Calculated properties

| compound | symmetry | case | theory | result |
|---|---|---|---|---|
| MnCoNi$_2$ | Pmmm | +1.5% uniaxial strain along [010] | DFT-LDA | total magnetic moment per atom 1.35 μ_B/atom |
| ordered InGa$_{0.5}$Al$_{0.5}$O$_3$ | R3 | at 4 GPa | PBE+D3 | volume 10.9 Å3/atom |
| TlNaSn$_2$I$_6$ | P4/mmm | - | GGA-PBEsol | lowest optical phonon frequency at Γ (imaginary shown as negative) -79.07 cm⁻¹ |
| MgSn$_3$O$_4$ | - | freestanding sheet | r²SCAN | lattice constant a 3.887 Å; lattice parameter b 7.493 Å; mean NN distance 2.088 Å; z$_{max}$ − z$_{min}$ of the atomic positions 2.364 Å |